At the r2SCAN+D3(BJ) level, AsCl5 (space group P21/c) shows a ΔE_f of -0.63 eV/atom. According to DFT-PBEsol, Mg2Zn2S3Se (space group R3m) has a ΔE_f of -1.03 eV/atom. According to WC, TiFe2In (space group P4/mmm) (remark: doubtful: it includes the strain energy of another functional's geometry) has a ΔE_f of -0.08 eV/atom. At the DFT-PBEsol level, Co9Cu5 (space group Amm2) shows a ΔE_f of 0.12 eV/atom.